| Compound | Space group | Case | Functional | Remark | Result |
|---|---|---|---|---|---|
| polar orthorhombic (Pca21) ZrO2 with Al on 12.5% of the cation sites and compensating vacancies on 3.12% of the O sites | - | stress-free, one quasi-random Zr28Al4O62 cell | r²SCAN+rVV10 | the polar phase is strongly distorted | effective coordination number (ECN) of Al 5.1; d_mean(Al), bond length 1.892 Å; effective coordination number (ECN) of Zr 6.3; d_mean(Zr), bond length 2.128 Å; effective coordination number (ECN) of O 3.1; d_mean(O), bond length 2.089 Å |
| polar Pca2₁ ZrO2 containing Sr on 3.12% of cation sites together with compensating O-site vacancies on 1.56% of O sites | - | σ = 0, Zr31SrO63 SQS (one configuration), homogeneous P reversal through Pbcm, O anions traversing the metal planes | LDA | not checked against measurements | activation barrier for ferroelectric switching 130.2 meV per formula unit; reaction energy of polarization switching, E_final − E_initial, without dopant rearrangement -0.1 meV per formula unit; ½ΔP on switching, c-axis component 64.6 μC cm⁻² |
| [Cu(H2O)6]²⁺ + CH5N ⇌ [Cu(CH5N)(H2O)5]²⁺ + H2O in water | - | ligand, in any protonation state: methylamine | r²SCAN-D4/SMD//B3LYP-D4 with 12 explicit outer waters | the same calculation in ωB97M-V/SMD missed its lab check; the method's mean absolute error on like measurements is 1.9 log units | decadic logarithm of the complexation constant at 25 °C 7.9 |
| Ru (0001), bare | - | inhibitor layer of iodoethane (bound by EtI → C2H4* + I* + ½ H2), slab cell with a surface area of 1.57 nm² | rev-vdW-DF2//r²SCAN+rVV10 | r2SCAN+rVV10 missed its lab check on layers' densities and losses; the first product reacted further | reaction energy per added molecule from 0 to 0.6 per nm² -2.88 eV; reaction energy per added molecule from 0.6 to 1.3 per nm² -2.73 eV; reaction energy per added molecule from 1.3 to 1.9 per nm² -2.65 eV; reaction energy per added molecule from 1.9 to 2.5 per nm² -2.67 eV; reaction energy per added molecule from 2.5 to 3.2 per nm² -0.56 eV |
| the reaction SiCl2CH2CHCH2* → SiClCH2CHCH2* + Cl* on Si-terminated MnP-type RhSi(011) (axes b < a < c) | - | - | harmonic transition-state theory on RPBE//rev-vdW-DF2 | no saddle, as the path falls straight to the products | base-10 logarithm of the forward reaction rate constant in s⁻¹ at 200 °C 12.4; base-10 logarithm of the forward reaction rate constant in s⁻¹ at 300 °C 12.5; base-10 logarithm of the forward reaction rate constant in s⁻¹ at 400 °C 12.6; log10 of the site-normalized backward rate constant in s⁻¹ at unit coverages, 300 °C 7.8 |
| amorphous mixed oxide of indium, gallium and zinc in the atomic proportions 1:2:1 | - | O atom (of a hydroxyl; neighbours Ga at 1.86 Å (which has 5 O), In at 2.14 Å (6 O), In at 2.61 Å (4 O); H at 1.006 Å; 1.01 Å from the defect) at interstitial H (charge -1; as a hydroxyl; nearest metals Ga at 2.3 Å, In at 2.4 Å, Ga at 2.6 Å, Zn at 2.6 Å and In at 2.6 Å) | r2SCAN | not checked against measurements; a learned potential made the glass; metals trap two of the electrons, and in HSE06 such forms are almost never as stable as charge +1; includes a lasting rearrangement of the glass; without the cell's charged background, about 0.2 eV higher per unit of positive charge; with the core hole its sign may differ | O 1s binding energy shift in the initial-state approximation, relative to the O mean in the pristine film 0.50 eV; O 1s binding energy shift in the initial-state approximation, relative to the same atom without the defect 0.88 eV |
| rutile TiO2 with 1 Al for Ti and 1 Cl for O in 16 formula units | - | lowest arrangement found, stress-free, space group Cm, the ideal rutile cell's axes a ≤ b, single domain at 0 K and fixed strain | r²SCAN+rVV10 with PBEsol's Born charges and ε∞ | this method missed its lab check; the rutile cell can't hold a distortion that may lower it; a very soft mode makes the permittivity uncertain along one axis; the cell is polar, so this may be a frozen ferroelectric's response; undoped rutile TiO2 comes out much too soft | mean zero-frequency dielectric permittivity ε(0) 247; static relative permittivity along the a axis 96.8; zero-frequency dielectric constant for E ∥ b 96.8; static εr along c 550 |
| amorphous InGaZnO4 of low density (5.53 g/cm³) | - | H atom (of a hydroxyl; nearest O at 1.020 and 1.55 Å; its O has Zn at 1.98 Å (which has 4 O), In at 2.15 Å (5 O), In at 2.49 Å (6 O)) at interstitial H (charge +1; as a hydroxyl; nearest metals Zn at 2.3 Å, Ga at 2.5 Å, In at 2.6 Å, Zn at 2.8 Å and In at 2.9 Å) | HSE06 on r²SCAN geometries | such values missed their lab check, which had only other elements; a learned potential made the glass | nuclear quadrupole coupling constant C_Q of ²H 0.152 MHz; asymmetry parameter of the nuclear quadrupole interaction 0.05 |
| gas-phase dissociative electron attachment e⁻ + SiMe3(O2CH) → SiMe3⁻ + O2CH | - | - | CCSD(T)//ωB97X-D3(BJ) | not checked against measurements | thermochemical threshold at 0 K 4.60 eV |
| CHC adsorbed on Co/Si-terminated CoSi(100) precovered with 12.8 Si per nm² | - | 1.17 nm² cell | rev-vdW-DF2 | - | shortest interfacial C–Si bond, adsorbate C to surface Si 1.86 Å; shortest interfacial C–Co bond, adsorbate C to surface Co 2.14 Å; length of the C–C bond in the adsorbed state 1.51 Å; internal C-H bond length of the adsorbate 1.10 Å |
| nickel disilicide | Fm-3m | free-standing (111) slab, 0.62 nm thick,, 6 atomic layers thick, terminated on each side by Si 0.78 Å above the next Ni plane before relaxation, ordered top-side H adsorption at 8×10¹⁴ atoms/cm², [10-1] transport at 300 K, resolved by projection onto atom-centered spheres | r2SCAN | magnetic here, unlike the bulk, perhaps spuriously | proportion of the total ballistic conductance G_bal in the hydrogen adlayer 1.6 %; fraction of the ballistic conductance carried by layer 1 from the top (Si) 8.4 %; fraction of the ballistic conductance carried by layer 2 from the top (Ni) 27.8 %; fraction of the ballistic conductance carried by layer 3 from the top (Si) 5.5 %; fraction of the ballistic conductance carried by layer 4 from the top (Si) 8.7 %; fraction of the ballistic conductance carried by layer 5 from the top (Ni) 34.9 % |
| rock salt Al0.67Sc0.33N with O on 12.5% of the anion sites and compensating vacancies on 4.17% of the cation sites | - | stress-free, one quasi-random Al30Sc16N42O6 cell | LDA | not checked against measurements | unit-cell dimension a 4.173 Å |
| boron nitride | F-43m | substitutional Zr solute on the B site at a coherent (111) twin boundary, ortho-twin, in the +1 charge state | r2SCAN | not checked against measurements | dopant segregation energy at the site closest to the fault plane, taken from the side of the polar fault with the lower dopant energy, negative values meaning segregation is favored -0.126 eV; dopant segregation energy at the most favorable site near the fault, taken from the side of the polar fault with the lower dopant energy, negative values meaning segregation is favored -0.598 eV |
| YF3(010) slab | - | reaction Y* + 3 F* + H2(g) → Y vacancy + YHF2(g) + HF(g) at a top Y atom (originally bonded to 8 F), A = 1.66 nm² per surface cell | RPBE//r²SCAN+rVV10 | r2SCAN+rVV10 missed its lab check on which materials etch | net reaction energy per atom removed 5.79 eV |
| a free-standing (-111) film of 6 cation layers cut from monoclinic (P21/c) HfO2 | - | bare, doped with 2 Dy for Hf and 1 O vacancy per 44 Å² cell, dopants in the second cation layer | r²SCAN on r²SCAN+rVV10 geometries | not checked against measurements | solution energy (taking up bixbyite Dy2O3 and giving off monoclinic HfO2) 0.497 eV per Dy; vacuum-level offset of the doped film minus that of the undoped film (dopant-side face relative to the opposite face) -0.07 eV |
| amorphous In-Ga-Zn oxide (In:Ga:Zn = 1:1:2) | - | O atom (bonded to 1 In and 3 Zn; 3.29 Å from the defect) at an O vacancy holding one H (charge -1; as H on metal; the missing O was bonded to 1 In, 1 Ga and 2 Zn; nearest metals Zn at 2.1 Å, In at 2.3 Å, Zn at 2.3 Å, Ga at 2.5 Å and Ga at 3.4 Å) | LAK on r²SCAN geometries | such values missed their lab check; a learned potential made the glass; metals trap two of the electrons, and in HSE06 such forms are almost never as stable as charge +1; includes a lasting rearrangement of the glass; the sign means little, as η is near 1 | ¹⁷O QCC (C_Q) -3.49 MHz |
| trimethyl(pyrrolidino)silane adsorbed on β-Si3N4(0001) with 6.0 NH2 and 6.0 NH per nm² | - | molecular adsorbate, areal density 0.67 nm⁻² | r²SCAN+rVV10 | not checked against measurements | adsorption energy, defined as E(adsorbate/surface) − E(surface) − E(free adsorbate) -0.67 eV |
| amorphous ternary oxide containing indium and zinc in a mole ratio of 1 to 5 | - | O atom (bonded to 1 In and 3 Zn; 3.36 Å from the defect) at an O vacancy holding one H (charge -1; as H on metal; the missing O was bonded to 4 Zn; nearest metals Zn at 1.8 Å, Zn at 1.9 Å, Zn at 2.2 Å, Zn at 2.8 Å and Zn at 3.4 Å) | r2SCAN | such values missed their lab check; a learned potential made the glass; it may ionize in a larger cell; metals trap two of the electrons, and in HSE06 such forms are almost never as stable as charge +1 | ¹⁷O QCC (C_Q) 2.65 MHz; asymmetry parameter of the nuclear quadrupole interaction 0.29 |
| amorphous mixed oxide of indium, gallium and zinc in the atomic proportions 3:2:1 | - | O atom (bonded to 1 In, 1 Ga and 1 Zn at 1.86 to 2.13 Å), defect-free, melt-quenched sample 1 | HSE06 on r²SCAN geometries | such values missed their lab check; a learned potential made the glass | ¹⁷O QCC (C_Q) 5.24 MHz |
| amorphous In-Ga-Zn oxide (In:Ga:Zn = 1:3:6) | - | O atom (bonded to 1 In, 1 Ga and 2 Zn; 2.76 Å from the defect) at an O vacancy holding two H (charge 0; as two H on metals; the missing O was bonded to 1 Ga and 3 Zn; nearest metals Zn at 2.0 Å, Zn at 2.1 Å, Ga at 2.6 Å, Zn at 2.8 Å and Zn at 3.3 Å) | LAK on r²SCAN geometries | such values missed their lab check; a learned potential made the glass | ¹⁷O QCC (C_Q) -2.56 MHz |
| reactant complex of the gas-phase ligand exchange SiH(N(CH3)2)3 + Al(CH3)3 → Si(CH3)(N(CH3)2)3 + AlH(CH3)2 | - | spin-zero state | ωB97X-D3(BJ) | - | entropy relative to the separated reactants at 298 K and 1 bar -213.2 J/(mol K); r(N–Al) for the extra bond linking the two reactants 2.10 Å; bond order (Mayer) of the additional N···Al bonding interaction between the reactants 0.41; overall charge on the first reactant's atoms by Hirshfeld (stockholder) partitioning 0.32 e |
| gaseous trimethoxoaluminium (Al(OMe)3) | - | Al atom (bonded to 3 O), isolated molecule | RPBE ΔSCF on r²SCAN+rVV10 geometries | its lab check passed, but lacked some of these elements | Al 2p3/2 XPS peak shift in binding energy, referenced to Al with 3 bonded Cl neighbours in AlCl3 vapour -2.27 eV |
| Al(NMe2)3 adsorbed on amorphous Al2O3 with 7.2 OH per nm² | - | coverage 0.90 per nm², reacted: AlC6H19N3 (with H from the surface, on Al and O) | rev-vdW-DF2//r²SCAN+rVV10 | not checked against measurements; one small patch, and a learned potential made the glass; counts from the monomer, though the vapour can be largely dimers; the surface is metastable, as it has a lower form; other products may be lower | reactive adsorption energy relative to the gas-phase molecule (negative = exothermic) -3.03 eV |
| β-Ga2O3:Sc (C2/m) with [Sc] = 3.2×10²¹ cm⁻³ (8.33% of the Ga sites) | - | periodic neutral impurity centers, 6 O in the first coordination shell, pristine r2SCAN lattice vectors, non-SOC calculation | HSE06 on r²SCAN geometries | not checked against measurements | energy shift of the top of the valence band on doping, with the cores of the host atoms lined up -0.037 eV; spectral weight PKm(k) of the valence band edge state 98 %; VBM weight on Sc 0.2 %; doping-induced conduction band edge shift (aligned at the host cores) 0.269 eV; unfolded weight at the conduction band edge Ec 93 %; Sc share of the CB edge 1.5 % |